a-InGaZnO4 model prepared by cooling at 3 K/ps, O atom (bonded to 1 In and 2 Ga; 1.71 Å from the defect) at interstitial H (charge -1; as a hydroxyl; nearest metals Ga at 2.3 Å, Ga at 2.5 Å, In at 2.7 Å, In at 2.9 Å and Ga at 2.9 Å) | LAK on r²SCAN geometries (remark: such values missed their lab check; a learned potential made the glass; it may ionize in a larger cell; metals trap two of the electrons, and in HSE06 such forms are almost never as stable as charge +1; includes a lasting rearrangement of the glass) | NQCC C_Q for ¹⁷O: 4.69 MHz